| Crystal | Symmetry | Case | Functional | Remark | Energy of substitution [eV] |
|---|---|---|---|---|---|
| orthorhombic CdP$_{2}$ | Pna2$_{1}$ | Ti replacing Cd (TiCd), on 1 of 8 sublattice sites | r2SCAN | - | 0.03 |
| beta-InSe | - | Fe replacing In (FeIn), on 1 of 16 sublattice sites | HSE06+D3(BJ) | - | 1.06 |
| trigonal HfWSi$_{2}$C$_{4}$ | P3m1 | Ga replacing Si (GaSi) (site 1 of 2), on 1 of 8 sublattice sites | HSE06 | doubtful: it includes the strain energy of another functional's geometry | 1.43 |
| trigonal Ba$_{3}$SrTa$_{2}$O$_{9}$ | P$\bar{3}$m1 | Y replacing Ta (YTa), on 1 of 4 sublattice sites | LDA | doubtful: it includes the strain energy of another functional's geometry | 5.06 |